First-principles data

pristine platinum (111) substrate, surface Pt atom (bonded to 9 Pt, and to Si of the adsorbate; 0.2 Å above the adsorbate-free surface's top heavy atom) beside the adsorbed product of the step SiCl4 → SiCl3* + Cl*, adsorbed at a surface density of 0.94 × 10¹⁴ per cm² by r²SCAN ΔSCF on r²SCAN+rVV10 geometries (remark: its lab check passed, but had no case like this; the program warned about the relaxation's electronic state; the product may have lower forms) => EB(Pt 4f7/2) (EF = 0, calibrated to one experimental line) 71.80 eV, Pt 4f7/2 binding energy shift relative to the substrate peak 0.74 eV, Pt 4f7/2 CLS in the initial-state approximation, relative to the substrate peak 0.21 eV, final-state contribution to the Pt 4f7/2 core-level shift relative to the substrate peak 0.53 eV